Computed values

compound, symmetry, system, method, remark, result, measured
CCl4, Fdd2, -, PBEsol+D3, -, electron effective mass 2.30 m_e, -
Fe2O3Tl, Cmcm, -, DFT-PBEsol, -, mean atomic volume 18.0 A^3/atom, -
C6H2B2Cl2O4, P-1, under an applied pressure of 4 GPa, vdW-DF2, -, electron effective mass 1.52 m_e, -
MnGa, I-4m2, -, TASK, not the ground state, N(E) within ~0.4 eV of E_F 0.482 states/eV per atom; largest on-site spin moment 3.617 μ_B, -
Al4NiRh2, R-3m, -, DFT-PBEsol, -, C33 253.9 GPa; C44 71.97 GPa; Poisson's ratio ν_H in the Hill approximation 0.296; aggregate compressional wave velocity V_P 6.525 km/s; polycrystalline transverse sound velocity 3.511 km/s; Debye temperature Θ_D from the average sound velocity 483.3 K, -
Mg2P4Sr3, C2/m, -, DFT-PBEsol, -, mean atomic volume 23.9 A^3/atom, -
Ca3Cd4In2, C2/m, -, mBEEF, doubtful: it includes the strain energy of another functional's geometry, formation energy from the elements -0.47 eV atom⁻¹, -
enstatite (MgO3Si), -, sheared by +4.5% between the [010] and [001] axes, PBEsol+D3(BJ), -, calculated band-gap energy 4.70 eV, "unstrained MgO3Si (enstatite, Pbca): band gap = 8.8 eV (300 K, normal-incidence specular reflectance)"
BaCo4O8Sr, P-3, "uniaxial ε_[0001] = +3%, ε_⊥ = 0", DFT-HSE06, -, largest on-site spin moment 2.922 μ_B, -
Bi2CN2O2, P-3m1, "(10-10) biaxial strain, ε = +1.2%", DFT-r2SCAN, -, ΔE vs. the undeformed cell 1.897 meV per atom; mean in-plane stress (negative in compression) 1.777 GPa, -
HgMn4S4Te, Cm, using the Cd4HgS4Te cell parameters, DFT-r2SCAN, -, ⟨d_NN⟩ 2.569 angstrom; average of the 4 shortest interatomic distances from the Mn site 2.581 angstrom, -
AsIn3Sb2, I4/mmm, uniaxially strained by +1.6% along [110], DFT-PBEsol, -, N(E) within ~0.2 eV of E_F 0.556 states/eV per atom; ΔE vs. the undeformed cell 1.710 meV per atom; applied uniaxial stress (σ > 0 for tension) 1.700 GPa, -
MgCr5Te8, F-43m, -, HSEsol, -, magnetic moment 1.14 μB/atom, -
Cr3O8Sn, P2, -, DFT-r2SCAN, -, N(E) within ~0.4 eV of E_F 0.355 states/eV per atom; spin polarization P close to the Fermi level 100 %; largest on-site spin moment 2.372 μ_B, -
Zr3MoSe6, R-3, -, PET-OMat-S (machine-learned potential), -, bulk modulus K 72 GPa, -
As2B5Ga3N6, Pmm2, using the Al3B5N6As2 cell parameters, vdW-DF-cx, -, N(E) within ~0.4 eV of E_F 0.214 states/eV per atom, -